| compound | space group | method | m$_{e}$* [m_0] |
|---|---|---|---|
| Cd$_{2}$Cl$_{8}$Cs$_{3}$Rb | P$\bar{3}$m1 | r2SCAN+rVV10 | 0.49 |